DFT results

At the r2SCAN meta-GGA level, the (100) surface of Si5C (I-4m2) (5.4 Å film, hydrogen-capped) shows an ionization energy of 4.27 eV.